| Crystal | Symmetry | Case | Theory | Remark | Substitution energy [eV] |
|---|---|---|---|---|---|
| Hf2AgCu | P4mm | Ni substituting for Ag, 1 in 8 | HSE06 | - | -0.27 |
| tetragonal Cu2GeMgTe4 | I-42m, #121 | Cd_Cu, 1 of 8 replaced | PBEsol | - | -0.06 |
| B2 AlRh | Pm-3m, #221 | Pb_Rh, 1 of 16 replaced | PET-OMat-S (machine-learned potential) | - | 5.57 |
| triclinic Au11PtSr | P-1, #2 | Ni_Au (next to 11 Au, 1 Pt and 1 Sr), 1 of 22 replaced | PET-OMat-S (machine-learned potential) | - | 0.59 |
| Al2MgO4 spinel | - | Bi_Mg, 1 of 8 replaced | SevenNet-l3i5 (machine-learned potential) | - | 7.35 |
| CoSe | R3m | P substituting for Se, 1 in 15 | HSE06 | - | 0.00 |
| tetragonal In3S4 | I41/amd, #141 | Bi_In (4-fold site), 1 of 12 replaced | MACE-MPA-0 (machine-learned potential) | - | 0.93 |
| orthorhombic O4Pb3 | Pbam, #55 | Ir_Pb (site 1 of 2), 1 of 12 replaced | r²SCAN | - | 0.55 |
| wurtzite-stannite CdCu2S4Si | - | Cl_S (site 1 of 3), 1 of 16 replaced | PBEsol | - | 1.65 |
| monoclinic Fe9LaNb2 | C2/m, #12 | Ta_Nb, 1 of 6 replaced | PBEsol | - | -0.20 |
| triclinic ordered GaP0.75Sb0.25 | P1, #1 | Te_Sb, 1 of 4 replaced | r2SCAN+D3(BJ) | - | 0.58 |
| tetragonal CuFePt6 | P4/mmm, #123 | Zn_Cu, 1 of 4 replaced | PBEsol | - | -0.90 |
| rhombohedral GaInO4Zn | R3m, #160 | Pb_In, 1 of 4 replaced | HSE06 | doubtful: it includes the strain energy of another functional's geometry | 2.96 |
| tetragonal Cu2V3 | I4/mmm, #139 | Zn_Cu, 1 of 10 replaced | PET-OMat-S (machine-learned potential) | - | -0.13 |
| HfZr3Ta2N6 | Cm | Cl substituting for N (next to 2 Hf, 2 Ta and 2 Zr), 1 in 18 | r²SCAN | doubtful | 4.89 |
| monoclinic In5S7 | C2/m, #12 | Br_S (site 3 of 4), 1 of 21 replaced | PET-OMat-S (machine-learned potential) | - | -0.27 |
| tetragonal GeO8Zr3 | I-42m, #121 | Pd_Ge, 1 of 4 replaced | r2SCAN+rVV10 | - | 6.42 |
| tetragonal GaRhRuTa | I-4m2, #119 | Ge_Ga, 1 of 8 replaced | PBEsol | - | 0.40 |
| tetragonal BeCN2 | I-42d, #122 | B_Be, 1 of 12 replaced | PBEsol | - | 3.35 |
| tetragonal Au2CaMg2 | I4/mmm, #139 | Li_Mg, 1 of 10 replaced | r2SCAN+SOC | doubtful: it includes the strain energy of another functional's geometry | 0.07 |
| triclinic P4RuSi4 | P1, #1 | Sn_Si (site 2 of 4), 1 of 16 replaced | PBEsol | doubtful: the cell isn't fully relaxed | 0.90 |
| AlB2-type B2Y | P6/mmm, #191 | Se_B, 1 of 36 replaced | r2SCAN+SOC | - | -0.01 |
| In6Se5S | P3m1 | Ga substituting for In (site 2 of 6), 1 in 18 | vdW-DF3-opt2 | doubtful: it includes the strain energy of another functional's geometry | -0.07 |
| Cr3Si-type Nb3Si | - | Sb_Nb, 1 of 24 replaced | BEEF-vdW | doubtful: it includes the strain energy of another functional's geometry | 0.60 |
| CaPb4S5 | I4/m | Sb substituting for Pb, 1 in 12 | vdW-DF2 | - | 1.80 |
| orthorhombic Al3Au2Hf2IrZr | Amm2, #38 | Nb_Zr, 1 of 4 replaced | r2SCAN+D3(BJ)-ATM | - | 1.23 |
| monoclinic ordered Ga0.6Al0.4As0.6Sb0.4 | Cm, #8 | Se_As (next to 1 Al and 3 Ga), 1 of 9 replaced | r²SCAN | doubtful | 0.60 |
| Ca2MgZn3 | P63/mmc | Cd substituting for Mg, 1 in 6 | r²SCAN | - | -0.42 |
| A15 Mo3Sn | Pm-3n | Bi substituting for Sn, 1 in 8 | r2SCAN+SOC | - | 1.95 |
| trigonal CInTiV | P-3m1, #164 | Sn_In, 1 of 8 replaced | MACE-MPA-0 (machine-learned potential) | - | -0.02 |
| NiWO4 | P2/c | Al substituting for Ni, 1 in 4 | r²SCAN | not the ground state; doubtful | -3.73 |
| tetragonal Al2As7In5 | I-4m2, #119 | Pb_In (site 1 of 3), 1 of 10 replaced | PBEsol | doubtful | 1.11 |